{"compound": "Ca2TiGeO6", "space_group": "P4/mmm", "method": "DFT-r2SCAN", "ΔEf [eV per atom]": -2.92}
{"compound": "PaTl2Br4Cl2", "space_group": "C2/m, No. 12", "method": "r²SCAN+rVV10", "ΔEf [eV per atom]": -1.54}
{"compound": "NpOBr", "space_group": "P4/nmm, No. 129", "method": "r²SCAN+rVV10", "ΔEf [eV per atom]": -2.93}
{"compound": "intermetallic CuGa3", "space_group": "Immm, No. 71", "method": "DFT-r2SCAN", "ΔEf [eV per atom]": -0.03}
{"compound": "V4C2As", "space_group": "Pnma, No. 62", "method": "DFT-r2SCAN", "ΔEf [eV per atom]": -0.60}
{"compound": "intermetallic ScPd4Pt", "space_group": "Cmmm, No. 65", "method": "DFT-r2SCAN", "ΔEf [eV per atom]": -0.66}
{"compound": "intermetallic Hf2Pd2InBi", "space_group": "I-42d, No. 122", "method": "DFT-r2SCAN", "ΔEf [eV per atom]": -0.59}
{"compound": "thulium cobalt germanide (Tm2CoGe2)", "space_group": "C2/m, No. 12", "method": "DFT-r2SCAN", "ΔEf [eV per atom]": -0.78}
{"compound": "ruthenium iridium antimonide (RuIrSb6)", "space_group": "C2/m, No. 12", "method": "r²SCAN+rVV10", "ΔEf [eV per atom]": -0.26}
{"compound": "hafnium tin selenide (HfSnSe4)", "space_group": "C2/m, No. 12", "method": "r²SCAN+rVV10", "ΔEf [eV per atom]": -0.94}
{"compound": "ScCdIO6", "space_group": "P-31c, No. 163", "method": "DFT-r2SCAN", "ΔEf [eV per atom]": -1.55}
{"compound": "calcium titanium sulfide (CaTi4S8)", "space_group": "R-3m, No. 166", "method": "DFT-r2SCAN", "ΔEf [eV per atom]": -1.66}